First-principles data

hexagonal close-packed yttrium, (11-20)-oriented surface, t_film = 9.0 Å by DFT-LDA → density of states within about 0.2 eV of the Fermi energy 1.950 states/eV per atom
β1-PdZn, (101)-oriented surface, t_film = 13.3 Å by r2SCAN meta-GGA → density of states within about 0.2 eV of the Fermi energy 0.276 states/eV per atom
CuZnS2 (space group Pmc21), (010)-oriented surface, t_film = 19.5 Å by PBE+D3 → density of states within about 0.2 eV of the Fermi energy 0.694 states/eV per atom
CdIn (space group P4/nmm), (110)-oriented surface, t_film = 8.9 Å by PBE+D3 → density of states within about 0.2 eV of the Fermi energy 0.421 states/eV per atom
InBi, (100) film, about 12 Å thick, with P for the outermost Bi by WC (remark: doubtful) → density of states within about 0.2 eV of the Fermi energy 0.256 states/eV per atom
BaAgNiP2 (space group I-4m2), (100) surface, 8.2 Å film by GGA-PBEsol → density of states within about 0.2 eV of the Fermi energy 0.615 states/eV per atom
L11 PtAg, (10-10)-oriented surface, t_film = 6.5 Å by GGA-PBE → density of states within about 0.2 eV of the Fermi energy 0.617 states/eV per atom
Se (space group Pbam) by GGA-PBEsol → density of states within about 0.2 eV of the Fermi energy 0.497 states/eV per atom
TaNbAsP (space group Imm2) by GGA-PBEsol → density of states within about 0.2 eV of the Fermi energy 0.152 states/eV per atom, mean magnitude of the group velocity on the Fermi surface 3.365 10⁵ m/s
Nb2GeSe (space group Imm2), (100)-oriented surface, t_film = 3.4 Å by GGA-PBE → density of states within about 0.2 eV of the Fermi energy 1.025 states/eV per atom
HfTi2 (space group C2/m) by r2SCAN+D3(BJ)-ATM+SOC → density of states within about 0.2 eV of the Fermi energy 0.950 states/eV per atom
ordered Hf0.5Ti0.5Si (space group Pmc21) by GGA-PBE → density of states within about 0.2 eV of the Fermi energy 0.287 states/eV per atom
Nb2CN (space group R-3m) by GGA-PBE → density of states within about 0.2 eV of the Fermi energy 0.311 states/eV per atom, mean magnitude of the group velocity on the Fermi surface 7.452 10⁵ m/s
VWSi4 (space group C2/m), (100) surface, 11.8 Å film by GGA-PBE → density of states within about 0.2 eV of the Fermi energy 0.643 states/eV per atom
PdNiIn3 (space group P3m1) by GGA-PBEsol → density of states within about 0.2 eV of the Fermi energy 0.305 states/eV per atom
HfPtSi2 (space group Pmc21), (010)-oriented surface, t_film = 13.6 Å by DFT-LDA → density of states within about 0.2 eV of the Fermi energy 0.563 states/eV per atom
CaCo2As2 (space group I4/mmm), (101) surface, 11.2 Å film by DFT-LDA → density of states within about 0.2 eV of the Fermi energy 0.819 states/eV per atom, near-EF spin polarization 2.86 %, largest local magnetic moment (spin contribution) 0.115 μ_B
HfZr2N3 (space group Immm), (010)-oriented surface, t_film = 6.8 Å by DFT-LDA → density of states within about 0.2 eV of the Fermi energy 0.342 states/eV per atom
WTi5C6 (space group C2/m), (100)-oriented surface, t_film = 6.4 Å by DFT-LDA (remark: doubtful) → density of states within about 0.2 eV of the Fermi energy 0.342 states/eV per atom
corundum-type dititanium trioxide (space group R-3c), (0001)-oriented surface, t_film = 4.7 Å by GGA-PBEsol → density of states within about 0.2 eV of the Fermi energy 0.648 states/eV per atom
NaBi, film with its surfaces parallel to the (110) planes, slab thickness ca. 12 Å, Miller indices {100} referred to the underlying cubic lattice by PBE+rVV10L (remark: doubtful) → density of states within about 0.2 eV of the Fermi energy 0.646 states/eV per atom
HfMoN2 (space group P-6m2), (11-20)-oriented surface, t_film = 10.8 Å by DFT-LDA → density of states within about 0.2 eV of the Fermi energy 0.598 states/eV per atom
CrFeCoSi (space group F-43m), (110)-oriented surface, t_film = 4.0 Å by revPBE → density of states within about 0.2 eV of the Fermi energy 1.029 states/eV per atom, near-EF spin polarization -8.59 %, largest local magnetic moment (spin contribution) 2.736 μ_B
Pt2Ni3Cu, film with its surfaces parallel to the (001) planes, t_film ≈ 12 Å, surface ∥ parent {101}_tet, Co replacing the outermost Ni by DFT-LDA → density of states within about 0.2 eV of the Fermi energy 1.333 states/eV per atom, near-EF spin polarization -49.56 %, largest local magnetic moment (spin contribution) 1.789 μ_B